At the HSE06 on r²SCAN geometries level, an In atom (bonded to 5 O at 2.06 to 2.27 Å) in non-crystalline In–Ga–Zn oxide with [In]:[Ga]:[Zn] = 1:1:4 (defect-free, quenched sample 6) (remark: such values missed their lab check, which had only other elements; a learned potential made the glass) shows a QCC C_Q for In-115 of -323 MHz.
At the rev-vdW-DF2 level, the reaction SiHCl3* → SiCl3* + H* on Si-terminated C54-TiSi2(111) precovered with 5.9 I per nm² (1.36 nm² cell) (remark: this method missed its lab check on clean surfaces' barriers; the layer has a lower arrangement that the search missed; the barrier may be too high, as the path starts above the reactants' lowest state; the surface itself rearranges; the layer rearranges into a higher form than its reference, and a lower one may exist) shows a reaction barrier measured from the adsorbed reactant of 1.39 eV and an energy of the activated complex relative to the reactant in the gas phase of 1.01 eV.
At the DD-PBE0 on r²SCAN geometries level, Mo dissolved interstitially in a-SiCN:H with 21% H (mean over cells' lowest sites) (remark: not checked against measurements; the glass is a bond-switching model; the guest binds to a flaw of the glass in some cells; inside a band) shows a (3+/4+) level relative to the valence band maximum of -0.31 eV.
At the LAK on r²SCAN geometries level, AlAs (F-43m) with Ge on 6.25% of the Al sites (1.4×10²¹ cm⁻³) (periodic array of neutral dopants, at the undoped r2SCAN lattice, no spin-orbit coupling) (remark: not checked against measurements) shows a mean energy of the minority-spin Ge s level in the conduction band (above the valence band edge) of 2.27 eV, a bottom of the minority-spin Ge s level in the conduction band (above the valence band edge) of 2.01 eV, a top of the minority-spin Ge s level in the conduction band (above the valence band edge) of 2.39 eV, a filling of the minority-spin Ge s level in the conduction band of 2 % and a share on Ge of the minority-spin Ge s level in the conduction band of 29 %.
At the r²SCAN+rVV10 level, the band of the rock of CH3 bonded to N (the highest in wavenumber of 4 such; one mode per cell) at the reacting site after the step SiMe3(NMe2) → SiMe3* + NMe2* on bare Ge(100), with buckled dimers (p(2×2)) (1.3 nm² cell) (remark: the product may have lower forms) shows a harmonic frequency of 1251 cm⁻¹.
According to ωB97M-V/SMD//B3LYP-D4, F⁻ attack on a GeH₂(SiH₃)-SiH₃ cluster representing SiGe with Ge–Si bond rupture in aqueous medium (no further explicit waters, etchant at 1 mol/L, direct path with no adduct) (remark: this method missed its lab check; with so few waters the separated reactants lie too high, so the etchant seems too reactive) has a reactant-complex free energy at 25 °C, referenced to the free reactants of 16.7 kJ/mol and a Gibbs energy ΔG of the post-reactive complex relative to the reactants at infinite separation (25 °C) of 85.6 kJ/mol.
According to HSE, V_O near an interface of HfO₂/SiO₂/Si(110) (0.2 Å into the amorphous SiO2 from interface 1, the upper (110) face of Si against SiO2, at a site bonded to 2 Si) (remark: one site in one model; one charge is only metastable; this method missed its lab check; includes rebonding) has a mass-weighted displacement ΔQ between charge states +1 and 0 of 16.2 amu^½ Å.
According to r²SCAN ΔSCF, a pair made of interstitial C and a vanadium dopant on a Si site in 4H-carborundum (4H polytype, charge +3, on the Si site with 4 C at 1.88 to 1.89 Å, atom: V with 5 C at 1.85 to 2.10 Å and 3 Si at 2.45 to 2.55 Å, part of the defect) (remark: such values missed their lab check, which had only other elements; less sure, as charge may have moved towards the hole) has a 2p binding-energy shift of V with respect to vanadium (V) on a Si site, q = +1 of -0.05 eV and a final-state (screening) contribution to the V 2p core-level shift relative to substitutional vanadium (V, not a vacancy) on the Si site at charge +1 of -0.01 eV.
According to binary-encounter-Bethe (BEB) theory on G0W0 levels//ωB97X-D3(BJ), gaseous SnHCl3 (name: trichlorohydridotin) (remark: this method missed its lab check) has a total electron ionization (EI) cross-section maximum of 14.0 Å².
At the PBE0-D3(BJ)/SMD//B3LYP-D4 level, the reaction in water in which H₂O₂, acting with the F⁻ anion, oxidizes the Ge–Si bond of GeH₃-SiH₃ (a molecular model of SiGe) (3 further explicit waters, etchant at 1 mol/L, its parts already together, multistep oxidation) (remark: this method missed its lab check; no saddle was found, so a constrained structure stands in for it) shows a G_rel(TS2) at 25 °C (Ge–Si bond rupture, isolated reactants = 0) of 67.9 kJ/mol.
According to GGA-PBEsol, indium atoms randomly occupying copper lattice sites in copper (Cu) (Fm3̄m) (5.8 per 100 lattice sites) has a mass per unit volume of 9.32 g cm⁻³ and a volume change relative to the perfect crystal with the same number of lattice sites (uncertainty at least 0.5 percentage points) of 5.2 %.
According to HSE06 on r²SCAN geometries, an In atom (with a share of the trapped electrons; neighbours O at 2.05, 2.20, 2.28 and 2.52 Å; nearest metal In at 2.97 Å; 1.61 Å from the defect) at an O vacancy with one H 4.1 Å away (charge -1; as H on metal; the missing O was bonded to 1 In and 2 Ga; the metals nearest to the vacant site are In at 1.6 Å, In at 1.6 Å, In at 2.9 Å, In at 3.2 Å and Ga at 3.5 Å) in amorphous In-Ga-O with In:Ga = 2:1 (remark: such values missed their lab check, which had only other elements; a learned potential made the glass; metals trap two of the electrons, and in HSE06 such forms are almost never as stable as charge +1) has a QCC C_Q for In-115 of -438 MHz and an electric field gradient asymmetry parameter of 0.50.
At the DD-r²SCAN level, the Fᵢ-Mg_Zn complex in indium gallium zinc oxide (InGaZnO₄) (P2/m) (with its cations ordered, net spin 2 μB at charge +1 and 1 μB at charge 0, in a metastable form at charge 0) (remark: the same atoms are lower as another defect; the spin is unsure; such values missed their lab check) shows an Eem for electron capture at q = +1 (vertical, if radiative) of 1.63 eV and a vertical hole photoionization energy of the defect in charge state +1 of 2.45 eV.
At the rev-vdW-DF2//r²SCAN+rVV10 level, the reaction O-SiH2(SiH3)* + NH3 → O-SiH2(NH2)* + SiH4 (co-reactant's ligand exchange; following O-H* + Si3H8 → O-SiH2(SiH3)* + SiH4; the grafted Si is bonded to one O of the surface) on OH-terminated α-cristobalite SiO₂(101) with 4.9 OH nm⁻² as single silanols (1.63 nm² cell) (remark: r2SCAN+rVV10 missed its lab check on barriers; a higher saddle may lie on the way) shows an intrinsic activation energy (adsorbed state to transition state) of 1.63 eV, a TS energy relative to isolated reactants of 0.87 eV and a reverse activation barrier Ea,r with respect to the adsorbed products of 1.62 eV.
At the HSE level, a C vacancy with added H near the interface of nitrided SiO2 on the polar faces of 4H-SiC (3.8 Å into the 4H-SiC from interface 1, the Si face, (0001), of 4H-SiC against nitrided SiO2) (remark: one site in one model; one charge is only metastable; the passivant doesn't stay bonded at the defect; the defect moves or rebonds away from this site; this method missed its lab check) shows an ε(-1/-2) − E_VBM, 4H-SiC of 3.32 eV.
At the DD-PBE0 on HSE06 geometries level, Os_Zr in monoclinic zirconium oxide (P2₁/c) (charge +2, spin 1, about C1 symmetry, nucleus: O with 1 Os at 1.88 Å and 2 Zr at 2.24 to 2.29 Å, 1.88 Å from the atom with the most spin) shows an isotropic hyperfine parameter a for ¹⁷O of -7.50 MHz, a ¹⁷O anisotropic hfi parameter (A∥ − a)/2 of -8.72 MHz, a ¹⁷O nuclear quadrupole coupling e²Qq/h of -5.25 MHz and a net spin within the atom's Voronoi cell of 0.147 electrons.